Relaxed structures from a DFT study of Mn on Al's site in ScAl7N8 (Cm)

They can include metastable forms and reference structures, such as a clean host or a free molecule. Learned potentials proposed many of the starting structures, and made any amorphous part.

A periodic cell (Al27MnN32Sc4, charge -2, net moment 4 μB), relaxed in DD-RSH-CAM with forces of up to 0.15 eV/Å left:
64
Lattice="-5.0116 6.3218 5.4805 5.0116 6.3218 -5.4805 -5.0257 6.3218 -5.484" pbc="T T T"
Al 0.009 11.039 -8.193
N -0.653 9.48 -7.419
Al -2.531 9.477 -7.332
Al -2.458 12.645 -7.314
N -0.546 12.637 -7.303
Al -2.54 15.796 -7.327
N 2.299 6.342 -5.474
Sc -0.013 9.437 -5.479
N -3.045 9.488 -5.48
N 2.066 9.472 -5.462
N -2.954 12.645 -5.488
Al -5.002 15.811 -5.466
N -3.076 15.795 -5.479
Al -4.98 9.483 -5.427
Sc -5.02 12.63 -5.432
Al -2.451 11.071 -4.56
Al -2.445 14.228 -4.559
Al -2.487 7.876 -4.533
Al 2.602 7.924 -4.525
N -5.555 8.008 -4.469
N -5.591 10.953 -4.471
N -0.573 11.145 -4.535
N -5.601 14.333 -4.534
N -5.569 17.276 -4.47
N -0.654 7.9 -4.417
N -3.036 11.047 -2.765
Al 0.023 11.076 -2.769
Al -5.01 14.261 -2.777
N -3.117 4.728 -2.671
Al 0.003 4.742 -2.69
N 1.931 4.754 -2.728
Al -4.992 7.916 -2.717
N -3.091 7.909 -2.695
Al 0.008 7.879 -2.728
N 1.923 7.878 -2.73
N -3.076 14.246 -2.74
Al -4.981 11.055 -2.635
N -5.658 12.707 -2.058
N -5.701 9.437 -1.962
N -0.59 12.648 -2.004
N -0.623 6.322 -1.878
Al -2.471 12.639 -1.868
Al -7.498 12.656 -1.85
N -0.53 3.136 -1.772
Al -2.439 3.155 -1.807
Al -2.508 6.319 -1.818
Al -2.428 9.494 -1.823
N -0.516 9.501 -1.819
Mn -4.946 12.512 -0.059
Al -4.989 6.337 0.03
N -3.029 6.315 0.034
N -2.901 9.466 0.002
Sc -4.995 9.612 -0.049
N -8.036 12.64 -0.009
Sc -0.116 12.645 -0.02
N -5.588 7.839 0.948
Al -2.455 7.921 0.941
Al -2.433 11.041 0.927
Al -2.442 4.715 0.96
Al -7.543 11.069 0.968
N -5.742 11.014 1.159
N -3.098 4.738 2.745
Al -4.994 7.906 2.705
N -3.104 7.914 2.733

A periodic cell (Al27MnN32Sc4, charge -3, net moment 3 μB), relaxed in DD-RSH-CAM:
64
Lattice="-5.0116 6.3218 5.4805 5.0116 6.3218 -5.4805 -5.0257 6.3218 -5.484" pbc="T T T"
Al -0.036 11.039 -8.192
N -0.652 9.465 -7.409
Al -2.525 9.478 -7.324
Al -2.45 12.648 -7.301
N -0.548 12.65 -7.297
Al -2.535 15.797 -7.307
N 2.386 6.41 -5.514
Sc 0 9.423 -5.48
N -3.029 9.476 -5.47
N 2.078 9.486 -5.466
N -2.934 12.657 -5.472
N -3.144 15.789 -5.491
Al -4.963 9.488 -5.42
Sc -4.997 12.624 -5.443
Al -2.439 11.07 -4.563
Al -2.44 14.262 -4.567
Al -2.49 7.844 -4.543
Al 2.62 7.954 -4.519
N -5.577 10.961 -4.465
N -0.562 11.144 -4.549
N -5.587 14.299 -4.518
N -5.617 17.273 -4.469
N -0.646 7.871 -4.437
N -5.545 8.031 -4.446
N -3.03 11.049 -2.772
Al 0.041 11.073 -2.781
Al -5.005 14.246 -2.763
N -3.172 4.723 -2.655
Al 0.009 4.75 -2.743
N 1.945 4.759 -2.667
Al -4.989 7.936 -2.693
N -3.09 7.893 -2.717
Al 0.012 7.873 -2.741
N 1.927 7.877 -2.731
N -3.073 14.257 -2.747
Al -4.98 11.053 -2.603
N -0.575 12.645 -2.033
N -5.649 12.702 -2.011
N -0.619 6.324 -1.879
N -5.694 9.447 -1.92
Al -2.418 9.47 -1.854
N -0.511 9.498 -1.855
Al -2.456 12.652 -1.894
N -0.519 3.142 -1.77
Al -2.432 3.167 -1.82
Al -2.51 6.308 -1.832
Al -7.497 12.655 -1.834
N -2.796 9.397 -0.052
N -3.02 6.301 0.031
Al -4.981 6.352 0.027
Al -0.048 9.479 0.011
Sc -4.912 9.69 0.012
Mn -4.863 12.428 -0.002
N -8.099 12.645 -0.024
Sc -0.199 12.653 -0.02
N -5.578 7.859 0.941
Al -2.436 7.897 0.932
Al -2.553 11.048 0.897
Al -2.429 4.718 0.962
Al -7.649 11.064 0.958
N -5.89 11.02 1.18
N -3.083 4.739 2.744
Al -4.985 7.913 2.698
N -3.095 7.916 2.73

A periodic cell (Al27MnN32Sc4, charge -4, net moment 2 μB), relaxed in DD-RSH-CAM:
64
Lattice="-5.0116 6.3218 5.4805 5.0116 6.3218 -5.4805 -5.0257 6.3218 -5.484" pbc="T T T"
Al 0.012 11.029 -8.184
N -0.694 9.502 -7.434
Al -2.548 9.471 -7.336
Al -2.455 12.642 -7.322
N -0.549 12.642 -7.315
Al -2.548 15.814 -7.335
N -3.115 6.32 -5.476
Sc 0.036 9.298 -5.533
N -3.059 9.469 -5.496
N 2.133 9.506 -5.459
N -2.925 12.642 -5.493
N -3.059 15.815 -5.495
N 2.446 6.32 -5.4
Al -4.981 9.499 -5.427
Sc -4.99 12.642 -5.388
Al -4.982 15.784 -5.427
Al -2.408 11.031 -4.588
N -0.543 11.114 -4.583
Al -2.408 14.253 -4.589
Al -2.526 7.858 -4.522
Al 2.608 7.94 -4.523
N -5.541 8.034 -4.456
N -5.573 10.965 -4.461
N -5.573 14.319 -4.461
N -5.541 17.249 -4.456
N -0.717 7.876 -4.364
N -2.976 10.957 -2.814
Al -0.037 11.053 -2.793
N -2.976 14.327 -2.814
N -3.111 4.749 -2.667
Al -0.006 4.769 -2.716
N 1.915 4.758 -2.726
Al -4.999 7.934 -2.703
N -3.111 7.891 -2.666
Al -0.006 7.872 -2.716
N 1.915 7.882 -2.726
Al -4.943 11.103 -2.609
Al -4.943 14.181 -2.609
N -5.866 12.642 -2.104
N -5.707 9.461 -1.954
N -0.638 12.642 -2.033
Al -2.602 12.642 -1.859
Al -2.416 3.174 -1.819
N -0.515 3.164 -1.78
Al -2.5 6.32 -1.802
N -0.613 6.32 -1.84
Al -2.417 9.466 -1.819
N -0.516 9.477 -1.781
Al -7.636 12.642 -1.84
Mn -4.811 12.642 -0.271
Sc -4.976 9.664 -0.053
Al -4.97 6.321 0.019
N -3.008 6.32 0.048
N -2.879 9.456 0.022
Sc -0.234 12.642 -0.022
N -5.555 7.848 0.898
Al -2.431 4.726 0.983
Al -2.431 7.915 0.983
Al -2.403 11.022 0.957
Al -7.538 11.104 0.959
N -5.728 11.086 1.117
N -3.167 4.715 2.734
Al -5.049 7.909 2.688
N -3.167 7.926 2.735

A periodic cell (Al27MnN32Sc4, charge +4), relaxed in DD-RSH-CAM with forces of up to 0.14 eV/Å left:
64
Lattice="-5.0116 6.3218 5.4805 5.0116 6.3218 -5.4805 -5.0257 6.3218 -5.484" pbc="T T T"
Al 0.009 11.034 -8.218
N -0.634 9.478 -7.409
Al -2.393 12.642 -7.388
Al -2.513 9.455 -7.316
N -0.51 12.642 -7.29
Sc -5.012 6.32 -5.481
Mn -0.001 6.32 -5.461
N 1.939 6.32 -5.452
Al -4.993 9.465 -5.459
N -3.034 9.462 -5.461
Sc -0.008 9.503 -5.498
N 2.046 9.499 -5.472
N -2.87 12.642 -5.48
Al -4.993 15.819 -5.459
N -3.034 15.822 -5.461
N -0.593 7.77 -4.455
Al -2.54 7.874 -4.532
N -5.619 7.985 -4.5
Al 2.557 7.978 -4.515
N -5.572 11.01 -4.518
Al -2.471 10.992 -4.495
N -0.604 11.164 -4.507
N -5.572 14.274 -4.518
Al -2.471 14.292 -4.495
N -5.619 17.299 -4.5
Al -4.962 10.981 -2.76
Al -4.962 14.303 -2.76
N -3.092 4.723 -2.729
Al 0.093 4.673 -2.704
N 1.951 4.746 -2.707
Al -5.003 7.928 -2.738
N -3.092 7.917 -2.729
N 1.951 7.895 -2.707
Al 0.093 7.967 -2.704
N -3.084 11.037 -2.717
Al 0.017 11.096 -2.73
N -3.084 14.247 -2.717
N -0.659 6.32 -2.055
Al -2.633 6.32 -1.851
N -5.645 9.484 -1.928
N -5.562 12.642 -1.863
Al -2.511 12.642 -1.901
N -0.645 12.642 -1.91
Al -2.443 3.17 -1.812
N -0.527 3.153 -1.822
Al -7.524 9.507 -1.835
Al -2.443 9.471 -1.812
N -0.527 9.487 -1.822
Al -7.533 12.642 -1.838
Al -4.964 6.32 0.034
N -2.986 6.32 0.009
Sc -0.036 6.32 -0.032
Sc -5.02 9.459 -0.018
N -2.965 9.463 0.008
N -7.951 12.642 -0.007
Al -7.552 11.089 0.949
Al -2.459 4.732 0.951
N -5.616 7.798 0.974
Al -2.459 7.908 0.951
Al -2.455 10.984 0.966
N -5.605 11.192 1.026
N -3.081 4.757 2.748
N -3.081 7.883 2.748
Al -4.995 7.866 2.751

A periodic cell (Al27MnN32Sc4, charge -3, net moment 5 μB), relaxed in DD-RSH-CAM with forces of up to 0.11 eV/Å left:
64
Lattice="-5.0116 6.3218 5.4805 5.0116 6.3218 -5.4805 -5.0257 6.3218 -5.484" pbc="T T T"
Al -0.045 11.039 -8.199
N -0.648 9.454 -7.417
Al -2.524 9.481 -7.344
Al -2.438 12.661 -7.292
N -0.536 12.661 -7.291
N 2.371 6.405 -5.503
Sc -0.019 9.444 -5.481
N -3.04 9.487 -5.478
N 2.052 9.485 -5.453
Sc -5.019 12.615 -5.49
N -2.962 12.648 -5.473
N -3.137 15.783 -5.486
Al -4.975 9.481 -5.427
Al -2.45 11.074 -4.558
Al -2.47 14.238 -4.561
Al -2.498 7.856 -4.547
Al 2.621 7.959 -4.512
N -5.594 10.96 -4.486
N -0.572 11.149 -4.534
N -5.58 14.283 -4.519
N -5.609 17.272 -4.48
N -0.655 7.908 -4.423
N -5.547 8.039 -4.424
Al 0.046 4.653 -2.814
N -3.054 11.051 -2.751
Al 0.047 11.09 -2.77
Al -5.005 14.221 -2.756
N -3.177 4.718 -2.656
N 1.996 4.79 -2.67
N -3.08 7.892 -2.723
Al 0.02 7.876 -2.734
N 1.945 7.897 -2.718
Al -4.974 7.951 -2.675
Al -4.989 11.044 -2.701
N -3.083 14.25 -2.743
N -5.602 12.646 -1.982
N -0.567 12.672 -2.038
N -0.605 6.294 -1.929
N -5.641 9.493 -1.884
Al -2.406 9.461 -1.862
N -0.502 9.503 -1.853
Al -2.441 12.667 -1.891
Al -2.453 3.161 -1.806
Al -2.496 6.299 -1.848
Al -7.518 9.489 -1.814
Al -7.473 12.639 -1.818
N -0.558 3.133 -1.736
N -2.797 9.382 -0.077
Al -4.983 6.343 0.023
N -3.022 6.296 0.025
Al -0.044 9.475 0.013
N -8.114 12.662 -0.026
Sc -0.205 12.664 -0.022
Sc -4.938 9.635 0.128
Mn -4.868 12.509 0.067
N -5.622 7.816 0.932
Al -2.433 7.896 0.933
Al -2.554 11.013 0.895
Al -2.447 4.717 0.956
Al -7.682 11.077 0.954
N -5.921 11.089 1.115
N -3.071 4.737 2.749
N -3.049 7.88 2.744
Al -4.951 7.974 2.668

A periodic cell (Al27MnN32Sc4, charge +4), relaxed in HSE06 with forces of up to 0.29 eV/Å left:
64
Lattice="-5.0116 6.3218 5.4805 5.0116 6.3218 -5.4805 -5.0257 6.3218 -5.484" pbc="T T T"
Al 0.022 11.043 -8.219
N -0.627 9.493 -7.402
Al -2.405 12.642 -7.388
Al -2.514 9.466 -7.322
N -0.516 12.642 -7.301
Mn 0.06 6.32 -5.461
Al -4.999 9.479 -5.466
N -3.022 9.461 -5.465
Sc -0.029 9.48 -5.49
N 2.027 9.502 -5.48
N -2.852 12.642 -5.482
Al -4.999 15.805 -5.466
N -3.022 15.823 -5.465
N 1.832 6.32 -5.441
N -0.553 7.659 -4.522
Al -2.566 7.864 -4.546
N -5.626 7.995 -4.505
Al 2.553 8.005 -4.507
N -5.582 10.997 -4.497
Al -2.472 11.003 -4.505
N -0.594 11.155 -4.509
N -5.582 14.288 -4.497
Al -2.472 14.281 -4.505
N -5.626 17.289 -4.505
N -3.077 4.726 -2.742
Al 0.065 4.75 -2.682
N 1.942 4.747 -2.721
Al -4.99 7.919 -2.739
N -3.077 7.914 -2.742
Al 0.065 7.89 -2.682
N 1.942 7.893 -2.721
Al -4.975 10.984 -2.742
N -3.089 11.038 -2.719
Al 0.026 11.086 -2.73
N -3.089 14.246 -2.719
Al -4.975 14.3 -2.742
N -0.625 6.32 -1.978
Al -2.53 6.32 -1.862
N -5.639 9.469 -1.921
Al -2.512 12.642 -1.933
N -0.655 12.642 -1.928
Al -2.445 3.177 -1.819
N -0.524 3.167 -1.844
Al -7.526 9.496 -1.841
Al -2.445 9.463 -1.819
N -0.524 9.473 -1.844
Al -7.523 12.642 -1.817
N -5.502 12.642 -1.7
Al -4.959 6.32 0.015
N -2.998 6.32 0.003
Sc -0.016 6.32 -0.014
Sc -5.04 9.482 -0.009
N -2.984 9.46 0
N -8.008 12.642 -0.004
Sc -0.031 12.642 -0.001
Al -2.465 4.74 0.944
Al -2.465 7.9 0.944
Al -7.578 11.098 0.934
N -5.605 7.807 0.971
Al -2.458 10.958 0.974
N -5.565 11.303 0.958
N -3.064 4.762 2.758
Al -4.986 7.877 2.75
N -3.064 7.878 2.758

A periodic cell (Al27MnN32Sc4, charge +3, net moment 1 μB), relaxed in HSE06:
64
Lattice="-5.0116 6.3218 5.4805 5.0116 6.3218 -5.4805 -5.0257 6.3218 -5.484" pbc="T T T"
Al 0.004 11.04 -8.221
N -0.628 9.482 -7.402
Al -2.512 9.458 -7.312
Al -2.42 12.635 -7.295
N -0.512 12.636 -7.302
N -2.96 6.314 -5.475
Mn 0.043 6.314 -5.453
Al -4.989 9.477 -5.451
N -3.018 9.46 -5.456
Sc -0.019 9.486 -5.486
N 2.037 9.488 -5.48
N -2.998 12.636 -5.491
Al -4.989 15.795 -5.451
N -3.018 15.811 -5.456
N 1.842 6.314 -5.445
N -0.552 7.685 -4.503
Al -2.537 7.869 -4.537
N -5.625 7.977 -4.511
Al 2.548 7.971 -4.51
N -5.596 10.992 -4.494
Al -2.477 11.076 -4.544
N -0.584 11.138 -4.497
Al -2.477 14.195 -4.544
N -5.596 14.279 -4.494
N -5.625 17.294 -4.511
N -3.088 4.712 -2.74
Al 0.091 4.705 -2.698
N 1.953 4.742 -2.712
Al -5.008 7.91 -2.74
N -3.088 7.915 -2.74
Al 0.091 7.923 -2.698
N 1.953 7.886 -2.712
Al -4.963 10.984 -2.744
N -3.08 11.037 -2.725
Al 0.023 11.083 -2.73
N -3.08 14.234 -2.725
Al -4.963 14.287 -2.744
N -0.678 6.314 -2.06
Al -2.618 6.314 -1.856
N -5.64 9.468 -1.921
Al -2.52 12.636 -1.905
N -0.65 12.636 -1.909
Al -2.446 3.157 -1.825
N -0.522 3.163 -1.829
Al -7.524 9.491 -1.832
Al -2.446 9.471 -1.825
N -0.523 9.465 -1.829
Al -7.504 12.636 -1.812
N -5.512 12.636 -1.716
Al -4.981 6.314 0.032
N -3.009 6.314 0.005
Sc -0.031 6.314 -0.033
Sc -5.031 9.463 -0.006
N -2.974 9.461 0.001
Sc -10.027 12.636 -0.003
Al -7.549 11.08 0.944
Al -2.469 4.729 0.951
N -5.596 7.812 0.984
Al -2.469 7.898 0.951
Al -2.464 10.979 0.97
N -5.563 11.265 0.978
N -3.066 4.759 2.767
Al -4.989 7.867 2.751
N -3.066 7.869 2.767
